DFT results

Compound	Space group	Case	Theory	Remark	Result
Zn2CdHgSe4	I-42m	-	mTASK	-	mean electron mass 0.14 electron masses
intermetallic IrCo<sub>2</sub>AgAl<sub>4</sub>	R-3m	lattice fixed to that of IrCo<sub>2</sub>NiAl<sub>4</sub>	HISS	-	computed band gap 0.00 eV
Sc<sub>2</sub>AlBN<sub>4</sub>	Pm	-	DFT-LDA	-	computed smallest direct gap 1.965 eV
strontium lead oxide (SrPb<sub>4</sub>O<sub>5</sub>)	C2/m	-	BEEF-vdW	doubtful: it includes the strain energy of another functional's geometry	energy of formation -1.39 eV per atom
YLuC<sub>3</sub>N<sub>6</sub>	Cm	lattice fixed to that of YScC<sub>3</sub>N<sub>6</sub>	DFT (PBEsol)	-	median energy of the optical transitions 6.625 eV
diniobium carbide	P-3m1	ε<sub>biax</sub> = -1% in the (11-20) plane	r2SCAN meta-GGA	-	volume 13.9 Å³ per atom
SnGeSTe	Pm	-1.5% [010] uniaxial strain	r²SCAN+rVV10	-	longest distance from Te to its first shell of neighbours 2.906 Å; mean transverse strain 0.621 %
intermetallic ScWNi	Imma	-	DFT (PBEsol)	-	energy of formation -0.10 eV per atom
Co4PtAl5	P4/mmm	-	HSE06 hybrid DFT	doubtful: it includes the strain energy of another functional's geometry	energy of formation -0.59 eV per atom
Cs<sub>2</sub>HfClBr<sub>5</sub>	I4mm	-	r2SCAN meta-GGA	doubtful	mean electron mass 1.59 electron masses
Rb<sub>3</sub>NbSe<sub>3</sub>Te	Cmc2<sub>1</sub>	Cm-type order, 40% pairs of dissimilar atoms	DFT-LDA	-	mean electron mass 0.98 electron masses
indium selenide bromide	P6<sub>3</sub>mc	-	RPA@r²SCAN	-	energy of formation -0.85 eV per atom
Ni7Ag4	C2/m	-	r2SCAN meta-GGA	-	net moment 0.38 μB per atom
manganese gallium silicide (Mn<sub>2</sub>Ga<sub>2</sub>Si)	P-3m1	ε<sub>biax</sub> = -3% in the (0001) plane	DFT (PBEsol)	-	volume 13.1 Å³ per atom
intermetallic La<sub>4</sub>Au<sub>3</sub>Li	Pmm2	lattice fixed to that of La<sub>4</sub>Au<sub>3</sub>Zn	DFT (PBEsol)	-	density of states within about 0.2 eV of the Fermi level 0.991 states/eV per atom; shear modulus (Hill average) 7.44 GPa; Young's modulus (Hill average) 21.38 GPa; Poisson's ratio (Hill average) 0.438; longitudinal speed of sound in a polycrystal 2.726 km/s; transverse speed of sound in a polycrystal 0.907 km/s
cesium tantalum niobium nitride (Cs<sub>4</sub>TaNb<sub>3</sub>N<sub>8</sub>)	P-4	-	OFR2	-	hole mass (harmonic mean over directions) 0.624 m_e